Formula, Case, Functional, Nickel-chlorine distance in the activated complex (bond being broken) [angstrom], Magnitude of the imaginary frequency at the transition state in the rigid-slab approximation [1/cm], net charge on the adsorbate at the saddle point (Bader partitioning) [e], ΔE_ZPE‡ for the forward reaction [eV]
the reaction NiCl2* → NiCl* + Cl* on Al/Ni-terminated NiAl(110) precovered with 3.2 CH3CH(CH2)CH3 per nm², 0.94 nm² cell, rev-vdW-DF2, 2.58, 58, -1.60, -0.02